Computed values

At the DFT (r2SCAN) level, Zn₂₅CdOS₂₅ (space group R3) shows a position of the strongest infrared absorption line of 269 cm⁻¹, an integrated intensity of the strongest infrared band of 7496 km/mol per formula unit, a ΣI_IR/V (all modes) of 14.75 km/mol per Å³, a strongest IR peak intensity normalized to the sum of all IR intensities of 50 % and a maximum zone-center phonon frequency without the nonanalytic correction of 424 cm⁻¹.
At the DFT (r2SCAN) level, Cs₆LaScAs₄O₁₆ (space group C2/m) (remark: with a line 88% as strong at 747 cm⁻¹) shows a position of the strongest infrared absorption line of 807 cm⁻¹.